Calculated properties

Calculations on AlB3P2Sb2 (space group #35) with DFT (LDA) (remark: without LO-TO splitting) yield a highest Γ-point phonon frequency of 634 cm^-1.
With DFT (r2SCAN), we obtain for Cd3HgS2Se2 (space group #160) a m_e* of 0.07 m_0.
Calculations on Al2InY6Zn3 (space group #71) with hybrid DFT (HSE06) yield a calculated bandgap of 0.00 eV.
Calculations on Al2Cu2Ru (space group #8) with DFT-PBEsol yield an electrical resistivity at 300 K of 32.2 μΩ-cm.
With DFT (LDA), we obtain for AlGaIn2Se3Te (space group #8) (remark: doubtful: it includes the strain energy of another functional's geometry) an energy relative to the composition-weighted average of In2AlGaSe4 and In2AlGaTe4 in their Cm forms of 9.224 meV/atom.
Calculations on Cu3NaS4Ti (space group #215) with DFT-PBEsol (remark: without LO-TO splitting) yield a highest Γ-point phonon frequency of 476 cm^-1.
With BEEF-vdW, we obtain for CaCsP (space group #129) a m_e* of 0.58 m_0.
Calculations on K2YBiS4 (space group P2/m) with PET-OMAD-S (machine-learned potential) yield a formation energy per atom of -1.39 eV/atom.
Calculations on MgSn2Sb2 (space group Cmc21) with MACE-MPA-0 (machine-learned potential) yield a lowest zone-center optical phonon frequency (negative if imaginary) of 28.43 cm^-1.
Calculations on stannite Ag2CoS4Sn with DFT-PBEsol yield a magnetization M of 0.00 μB per atom.
With AM05, we obtain for CN2TiW2 (space group #156) a density of states N(E) averaged over approximately E_F ± 0.2 eV of 0.371 states/eV per atom.
With PET-OMAD-S (machine-learned potential), we obtain for Cd8S6SeTe (space group R3m) (+2% uniaxial strain along [0001], other dimensions held) a lowest zone-center optical phonon frequency (negative if imaginary) of 18.36 cm^-1.
With DFT-PBEsol, we obtain for Ga3NiRh2Zr3 (space group #189) an incompressibility of 164 GPa.
Calculations on AgGa2Sc3 (space group #123) with optPBE-vdW yield a density of states N(E) averaged over approximately E_F ± 0.2 eV of 0.714 states/eV per atom.
Calculations on SiGe (space group Pmma) with GFN1-xTB (tight binding) yield a ΔE relative to the ZB phase of -18.39 meV/atom.
With BEEF-vdW, we obtain for B2 AuMg (space group Pm-3m) a density of states N(E) averaged over approximately E_F ± 0.4 eV of 0.287 states/eV per atom and a frequency of the highest optical mode at Γ in the computed cell of 240.6 cm^-1.